{"compound": "water-induced splitting of the Si–N linkage of Si(OH)3-NHSi(OH)3 (a molecular model of silicon nitride) in aqueous media", "system": "extra explicit H2O: 3, medium: pure water, mechanism: associative", "method": "r²SCAN-D4/SMD//B3LYP-D4", "remark": "this method missed its lab check; ωB97M-V's Si-N barriers are far below those from measured etch rates", "Gibbs energy barrier at 25 °C (largest rise from the reactants or any minimum reached first) [kJ/mol]": 55.4, "log10 of the Eyring rate per bond in s⁻¹ (25 °C, in pure water)": 3.1}
{"compound": "aqueous cleavage of the Si-O bond of Si(OH)-O at a corner of the cube Si8O12, whose other corners bear H (a cluster model of SiO2) by HF2⁻", "system": "extra explicit waters: 3, etchant: 1 M, mechanism: associative", "method": "PBE0-D3(BJ)/SMD//B3LYP-D4", "remark": "this method missed its lab check", "Gibbs energy barrier at 25 °C (largest rise from the reactants or any minimum reached first) [kJ/mol]": 60.0, "log10 of the Eyring rate per bond in s⁻¹ (25 °C, 1 mol/L of etchant)": 2.3}
{"compound": "the aqueous cleavage of the Si-N bond of SiF3-NHSi(OH)3 (a cluster model of silicon nitride) by HF with H3O⁺", "system": "3 further explicit waters, etchant at 1 mol/L, its parts already together, associative path", "method": "ωB97M-V/C-PCM//B3LYP-D4", "remark": "this method missed its lab check; ωB97M-V's Si-N barriers are far below those from measured etch rates", "Gibbs energy barrier at 25 °C (largest rise from the reactants or any minimum reached first) [kJ/mol]": 45.6, "log10 of the Eyring rate per bond in s⁻¹ (25 °C, 1 mol/L of preassociated etchant)": 4.8}
{"compound": "tin-oxo resist model compound Sn(CH3)(OH)2-OSn(OH)2CH3 undergoing Sn–O cleavage by HCl in aqueous medium", "system": "3 additional explicit water molecules, 1 M preassociated etchant, incoming ligand binds to the metal first", "method": "ωB97M-V/C-PCM//B3LYP-D4", "remark": "this method missed its lab check; the metal has fewer neighbors than in many solids, so may react far more easily than its film; the metal may hold too few waters; ωB97M-V's barriers on metals are below measured ones; forms with a further bridge, which can be much lower, were left out", "Gibbs energy barrier at 25 °C (largest rise from the reactants or any minimum reached first) [kJ/mol]": 35.2, "log10 of the Eyring rate per bond in s⁻¹ (25 °C, 1 mol/L of preassociated etchant)": 6.6}
{"compound": "the aqueous cleavage of the Ge-H bond of Ge(GeH3)2F-H (a cluster model of germanium) by HF2⁻", "system": "3 further explicit waters, etchant at 1 mol/L, associative path", "method": "ωB97M-V/C-PCM//B3LYP-D4", "remark": "this method missed its lab check; ωB97M-V's barriers for Ge and SiGe are far above those from measured etch rates", "Gibbs energy barrier at 25 °C (largest rise from the reactants or any minimum reached first) [kJ/mol]": 122.4, "log10 of the Eyring rate per bond in s⁻¹ (25 °C, 1 mol/L of etchant)": -8.7}
{"compound": "the aqueous cleavage of the Zr-O bond of ZrF3-OZr(OH)3 (a cluster model of ZrO2) by H3PO4", "system": "3 further explicit waters, etchant at 1 mol/L, an alternative to the lowest path found, a path on which the metal first binds the new group", "method": "ωB97M-V/C-PCM//B3LYP-D4", "remark": "this method missed its lab check; the metal has fewer neighbors than in many solids, so may react far more easily than its film; the metal may hold too few waters; ωB97M-V's barriers on metals are below measured ones; forms with a further bridge, which can be much lower, were left out", "Gibbs energy barrier at 25 °C (largest rise from the reactants or any minimum reached first) [kJ/mol]": 89.4}
{"compound": "aqueous cleavage of the Si-O bond of Si-OH at a corner of the cage Si4O6, whose other corners bear H (a cluster model of SiO2) by H3PO4", "system": "3 additional explicit waters, etchant concentration 1 mol/L, associative mechanism, alternative to the lowest-energy path located", "method": "ωB97M-V/C-PCM//B3LYP-D4", "remark": "this method missed its lab check", "Gibbs energy barrier at 25 °C (largest rise from the reactants or any minimum reached first) [kJ/mol]": 48.0}
{"compound": "the aqueous oxidation of the Ge-H bond of Ge(GeH3)3-H (a cluster model of germanium) by HO2⁻", "system": "3 further explicit waters, etchant at 1 mol/L, one-step oxidation", "method": "r²SCAN-D4/SMD//B3LYP-D4", "remark": "this method missed its lab check; ωB97M-V's barriers for Ge and SiGe are far above those from measured etch rates", "Gibbs energy barrier at 25 °C (largest rise from the reactants or any minimum reached first) [kJ/mol]": 68.6, "log10 of the Eyring rate per bond in s⁻¹ (25 °C, 1 mol/L of etchant)": 0.8}
{"compound": "Si nitride Si-N bond cleavage by OH⁻ (Si(NHSiH3)(OH)2-NHSiH3 cluster, aqueous phase)", "system": "extra explicit waters: 3, etchant: 1 M, mechanism: associative", "method": "LC-ωPBE-D3(BJ)/SMD//B3LYP-D4", "remark": "this method missed its lab check; ωB97M-V's Si-N barriers are far below those from measured etch rates", "Gibbs energy barrier at 25 °C (largest rise from the reactants or any minimum reached first) [kJ/mol]": 68.9, "log10 of the Eyring rate per bond in s⁻¹ (25 °C, 1 mol/L of etchant)": 0.7}
{"compound": "aqueous cleavage of the In-N bond of [In(OH)3-NH2]⁻ (a cluster model of InN in an alkali) by HF with H3O⁺", "system": "3 additional explicit water molecules, 1 M preassociated etchant, incoming ligand binds to the metal first", "method": "r²SCAN-D4/SMD//B3LYP-D4", "remark": "this method missed its lab check; the metal has fewer neighbors than in many solids, so may react far more easily than its film; the metal may hold too few waters; ωB97M-V's barriers on metals are below measured ones", "Gibbs energy barrier at 25 °C (largest rise from the reactants or any minimum reached first) [kJ/mol]": 48.9, "log10 of the Eyring rate per bond in s⁻¹ (25 °C, 1 mol/L of preassociated etchant)": 4.2}
{"compound": "aqueous Ga(OH)2(H2O)-PH2 + HF reaction (Ga–P cleavage, GaP cluster model)", "system": "plus 2 explicit H2O, etchant conc. 1 M, route beginning with attachment of the incoming group to the metal", "method": "ωB97M-V/SMD//B3LYP-D4", "remark": "this method missed its lab check; the metal has fewer neighbors than in many solids, so may react far more easily than its film; the metal may hold too few waters; ωB97M-V's barriers on metals are below measured ones", "Gibbs energy barrier at 25 °C (largest rise from the reactants or any minimum reached first) [kJ/mol]": 70.4, "log10 of the Eyring rate per bond in s⁻¹ (25 °C, 1 mol/L of etchant)": 0.5}
{"compound": "the aqueous cleavage of the Sn-O bond of Sn(CH3)(OH)2-OSn(OH)2CH3 (a cluster model of a tin-oxo resist) by HF with H3O⁺", "system": "3 further explicit waters, etchant at 1 mol/L, its parts already together, a path on which the metal first binds the new group", "method": "LC-ωPBE-D3(BJ)/SMD//B3LYP-D4", "remark": "this method missed its lab check; the metal has fewer neighbors than in many solids, so may react far more easily than its film; the metal may hold too few waters; ωB97M-V's barriers on metals are below measured ones; forms with a further bridge, which can be much lower, were left out", "Gibbs energy barrier at 25 °C (largest rise from the reactants or any minimum reached first) [kJ/mol]": 43.8, "log10 of the Eyring rate per bond in s⁻¹ (25 °C, 1 mol/L of preassociated etchant)": 5.1}
{"compound": "Si-O bond-breaking step in the wet etch of Si(OH)3-OAl(OH)2(H2O) (cluster model of Al silicate) by aqueous F⁻", "system": "extra explicit waters: 3, etchant: 1 M, mechanism: associative", "method": "ωB97M-V/SMD//B3LYP-D4", "remark": "this method missed its lab check; the metal has fewer neighbors than in many solids, so may react far more easily than its film; the metal may hold too few waters; forms with a further bridge, which can be much lower, were left out", "Gibbs energy barrier at 25 °C (largest rise from the reactants or any minimum reached first) [kJ/mol]": 63.9, "log10 of the Eyring rate per bond in s⁻¹ (25 °C, 1 mol/L of etchant)": 1.6}
{"compound": "Si–C cleavage reaction of Si(OH)3-CH2SiH3 (a cluster modeling SiC or SiCO) with HF in water", "system": "no further explicit waters, etchant at 1 mol/L, a second alternative to the lowest path found, dissociative path", "method": "DLPNO-CCSD(T)/CBS//B3LYP-D4 plus ωB97M-V/SMD solvation", "remark": "this method missed its lab check", "Gibbs energy barrier at 25 °C (largest rise from the reactants or any minimum reached first) [kJ/mol]": 174.3}
{"compound": "OH⁻-induced splitting of the Si–Si linkage in Si(OH)3-SiH3 (a molecular model of silicon) in water with N(CH3)4⁺ present", "system": "with 3 extra water molecules treated explicitly, 1 mol L⁻¹ preassembled etchant, via an associative pathway", "method": "ωB97M-V/SMD//B3LYP-D4", "remark": "this method missed its lab check", "Gibbs energy barrier at 25 °C (largest rise from the reactants or any minimum reached first) [kJ/mol]": 49.9, "log10 of the Eyring rate per bond in s⁻¹ (25 °C, 1 mol/L of preassociated etchant)": 4.1}
{"compound": "aqueous cleavage of the Si-O bond of Si(CH=CH2)(OH)2-OSiH3 (a cluster model of a low-k film or a silane's monolayer) by HF2⁻", "system": "extra explicit waters: 3, etchant: 1 M, mechanism: associative", "method": "PBE0-D3(BJ)/SMD//B3LYP-D4", "remark": "this method missed its lab check", "Gibbs energy barrier at 25 °C (largest rise from the reactants or any minimum reached first) [kJ/mol]": 53.5, "log10 of the Eyring rate per bond in s⁻¹ (25 °C, 1 mol/L of etchant)": 3.4}
{"compound": "the aqueous cleavage of the Si-N bond of Si(OH)3-NH2 (a cluster model of silicon nitride) by water (helped by F⁻)", "system": "3 further explicit waters, etchant at 1 mol/L, associative path", "method": "PBE0-D3(BJ)/SMD//B3LYP-D4", "remark": "this method missed its lab check; a lower path may exist; ωB97M-V's Si-N barriers are far below those from measured etch rates", "Gibbs energy barrier at 25 °C (largest rise from the reactants or any minimum reached first) [kJ/mol]": 57.2, "log10 of the Eyring rate per bond in s⁻¹ (25 °C, 1 mol/L of etchant)": 2.8}
{"compound": "Si-N bond breaking by HF + H3O⁺ (aqueous, SiO_xN_y cluster model Si(OSiH3)2(OH)-NHSiH3)", "system": "with 3 extra water molecules treated explicitly, 1 mol L⁻¹ preassembled etchant, via an associative pathway", "method": "LC-ωPBE-D3(BJ)/SMD//B3LYP-D4", "remark": "this method missed its lab check; ωB97M-V's Si-N barriers are far below those from measured etch rates", "Gibbs energy barrier at 25 °C (largest rise from the reactants or any minimum reached first) [kJ/mol]": 32.1, "log10 of the Eyring rate per bond in s⁻¹ (25 °C, 1 mol/L of preassociated etchant)": 7.2}
{"compound": "the aqueous cleavage of the Si-C bond of Si(OH)3-CH3 (a cluster model of a low-k organosilicate) by acid hydrolysis with H3O⁺", "system": "3 further explicit waters, etchant at 1 mol/L, an alternative to the lowest path found, direct path with no adduct", "method": "LC-ωPBE-D3(BJ)/SMD//B3LYP-D4", "remark": "this method missed its lab check; probably too high, as the hydronium must stay beside the bond", "Gibbs energy barrier at 25 °C (largest rise from the reactants or any minimum reached first) [kJ/mol]": 188.7}
{"compound": "oxidation of the Ge–Si bond in Ge(OSiH3)2(SiH3)-SiH3 (a cluster model of SiGe beneath its native oxide) by HO2⁻ in aqueous solution", "system": "extra explicit H2O: 3, etchant: 1 mol/L, path: alternative to lowest found, mechanism: multistep oxidation", "method": "ωB97M-V/SMD//B3LYP-D4", "remark": "this method missed its lab check; rough, as a constrained structure stands in for a saddle; ωB97M-V's barriers for Ge and SiGe are far above those from measured etch rates", "Gibbs energy barrier at 25 °C (largest rise from the reactants or any minimum reached first) [kJ/mol]": 38.1}
{"compound": "Si nitride Si-N bond cleavage by NH2O⁻ (Si(NHSiH3)2F-NHSiH3 cluster, aqueous phase)", "system": "extra explicit waters: 3, etchant: 1 M, mechanism: associative", "method": "LC-ωPBE-D3(BJ)/SMD//B3LYP-D4", "remark": "this method missed its lab check; ωB97M-V's Si-N barriers are far below those from measured etch rates", "Gibbs energy barrier at 25 °C (largest rise from the reactants or any minimum reached first) [kJ/mol]": 64.6, "log10 of the Eyring rate per bond in s⁻¹ (25 °C, 1 mol/L of etchant)": 1.5}
{"compound": "aqueous SiF3-OSi(OH)F2 + F⁻ reaction (Si–O cleavage, SiO2 cluster model)", "system": "extra explicit waters: 3, etchant: 1 M, mechanism: associative", "method": "ωB97M-V/SMD//B3LYP-D4", "remark": "this method missed its lab check", "Gibbs energy barrier at 25 °C (largest rise from the reactants or any minimum reached first) [kJ/mol]": 38.9, "log10 of the Eyring rate per bond in s⁻¹ (25 °C, 1 mol/L of etchant)": 6.0}
{"compound": "aqueous cleavage of the Ge-O bond of Ge(OH)3-OSiH3 (a cluster model of SiGe's oxide) by acetic acid", "system": "3 additional explicit waters, etchant concentration 1 mol/L, associative mechanism, alternative to the lowest-energy path located", "method": "LC-ωPBE-D3(BJ)/SMD//B3LYP-D4", "remark": "this method missed its lab check", "Gibbs energy barrier at 25 °C (largest rise from the reactants or any minimum reached first) [kJ/mol]": 69.4}
{"compound": "In–O bond-breaking reaction of the In2O3 model cluster In(OH)2(H2O)-OIn(OH)2(H2O) with AcOH in water", "system": "plus 3 explicit H2O, etchant conc. 1 M, route beginning with attachment of the incoming group to the metal", "method": "ωB97M-V/C-PCM//B3LYP-D4", "remark": "this method missed its lab check; the metal has fewer neighbors than in many solids, so may react far more easily than its film; the metal may hold too few waters; ωB97M-V's barriers on metals are below measured ones; forms with a further bridge, which can be much lower, were left out", "Gibbs energy barrier at 25 °C (largest rise from the reactants or any minimum reached first, even off the path) [kJ/mol]": 44.7, "log10 of the Eyring rate per bond in s⁻¹ (25 °C, 1 mol/L of etchant)": 5.0}